DFT results

Within r2SCAN meta-GGA, cubic TaTcFeRu [F-43m, no. 216] is found to have a formation enthalpy of -0.20 eV per atom.
Within r2SCAN+rVV10, tetragonal Cs2PdCl5 [P4/mmm, no. 123] is found to have a formation enthalpy of -1.61 eV per atom.
Within r2SCAN meta-GGA, trigonal CsTlCO3 [P3m1, no. 156] is found to have a formation enthalpy of -1.50 eV per atom.
rhombohedral lead uranate (PbUO4) [R-3m, no. 166] was studied in BEEF-vdW, where its formation enthalpy equals -2.47 eV per atom.